WC gives NbTaLu₂O₈ (space group No. 3) a theoretical band gap of 3.54 eV. HSE06 predicts that Rh₇Ti (space group No. 225) has a theoretical band gap of 0.00 eV. LDA gives TiTeS (space group No. 8) a theoretical band gap of 0.00 eV. optB88-vdW predicts that Sc₃MgO (space group No. 221) (strained +1.5% in shear between [110] and [001]) has a theoretical band gap of 0.00 eV. HSE06 predicts that OsLaH₆ (space group No. 166) (remark: doubtful) has a theoretical band gap of 0.73 eV. LDA gives La₂RbCsO₄ (space group No. 187) (ε_biax = +3% in the (0001) plane, all other strains zero) a theoretical band gap of 3.01 eV. HSE06 gives ZrNi6Al (space group P4/mmm) (-3% biaxial strain in the (110) plane) a theoretical band gap of 0.00 eV. PBE0-1/3 predicts that SnTiAl₄O₁₀ (space group No. 38) has a theoretical band gap of 6.82 eV. HSE06 predicts that Ti4SiO (space group P2/m) has a theoretical band gap of 0.00 eV. HSE12 predicts that Hg₃CdTe₄ (space group No. 121) (cell parameters taken from MgHg₃Te₄) has a theoretical band gap of 0.56 eV. HSE06 gives ZnCu₂La₂ (space group No. 71) a theoretical band gap of 0.00 eV. HSE06+D3(BJ) gives NiPdTe₄ (space group No. 10) (strained +4.5% in shear between [001] and [010]) a theoretical band gap of 0.00 eV. HISS+SOC predicts that WV3N4 (space group P3m1) has a theoretical band gap of 0.00 eV. HSEsol gives WNb₅ (space group No. 65) a theoretical band gap of 0.00 eV. B3PW91 predicts that AlBN2 (space group P-4m2) (at 2.5 GPa) has a theoretical band gap of 4.35 eV. PBEsol+D3(BJ) gives B3N2As (space group I-4m2) (-3.6% uniaxial strain along [001], other dimensions held) a theoretical band gap of 0.81 eV.